Simulation summary

Rh$_{2}$CoNiTi$_{2}$Al$_{2}$ in Cmmm; PBEsol; mean Ti–neighbor distance (8 nearest neighbors): 2.573 Å
ZrTiS6 in Pm; PBE+D3(BJ); mean Ti–neighbor distance (8 nearest neighbors): 2.529 Å; mean Zr–neighbor distance (8 nearest neighbors): 2.605 Å